Calculated properties

Formula	Space group	Theory	Result
Rb4CaCd3Cl12	#229	r2SCAN+rVV10	number of 4p electrons per rubidium atom in filled states 6.0; mean energy of the filled rubidium 4p states measured from the valence band edge -8.97 eV; number of 4d electrons per cadmium atom in filled states 10; mean energy of the filled cadmium 4d states measured from the valence band edge -6.70 eV; number of 3p electrons per chlorine atom in filled states 5.7; mean energy of the filled chlorine 3p states measured from the valence band edge -1.39 eV
VMn5Ga4	#123	DFT-r2SCAN	slope of ln(magnetic moment) vs. ln(volume) 0.90; hydrostatic bulk modulus 83.2 GPa
RhP2	#58	DFT-r2SCAN	mean Bader atomic volume of rhodium 14.9 Å3; mean Bader atomic volume of phosphorus 15.4 Å3
tetragonal Sr8Fe8O23	-	r2SCAN+U	C11 301 GPa; C12 81.4 GPa; C13 98.5 GPa; C33 252 GPa; C44 95.9 GPa; C66 64.2 GPa
AgSn5	#65	DFT-r2SCAN	E_form 0.23 eV per atom
Sc2PtAu6	#12	DFT-r2SCAN	imaginary part of the interband dielectric function at 0.5 eV 58; imaginary part of the interband dielectric function at 0.75 eV 32; imaginary part of the interband dielectric function at 1 eV 29; imaginary part of the interband dielectric function at 1.25 eV 24; imaginary part of the interband dielectric function at 1.5 eV 21; imaginary part of the interband dielectric function at 2 eV 18
LaPd6In6	#71	DFT-r2SCAN	free-carrier plasma frequency 3.37 eV; rms band velocity at the Fermi level 3.69 ×10⁵ m/s; product of resistivity and mean free path 18.5 ×10⁻¹⁶ Ω m²; smallest intraband plasma frequency 2.76 eV; largest principal plasma frequency 4.23 eV; best-axis ρλ 13.9 ×10⁻¹⁶ Ω m²
CsKTlBi	#216	r2SCAN+rVV10 shifted to the HSE06 gap	α at 589 nm (direct transitions only) 54 per μm; photovoltaic efficiency limit of a 0.5 μm film from direct optical transitions 0.3 %
Zr2Pd2In	#136	DFT-r2SCAN	average imaginary part of the interband relative permittivity (800–2500 nm) 36
Ti6CuSe2	#189	DFT-r2SCAN	reflectance at a wavelength of 450 nm 50 %; reflectance at a wavelength of 550 nm 54 %; reflectance at a wavelength of 633 nm 58 %; reflectance at a wavelength of 650 nm 58 %
Y4CTeSe2	#10	DFT-r2SCAN	reflectance at a wavelength of 450 nm 22 %; reflectance at a wavelength of 550 nm 30 %; reflectance at a wavelength of 633 nm 25 %; reflectance at a wavelength of 650 nm 25 %
Hf3Cu2Ga4	#12	DFT-r2SCAN	number of 4p electrons per gallium atom in filled states 2.5; EF-referenced center of mass of the occupied Ga 4p partial DOS -3.33 eV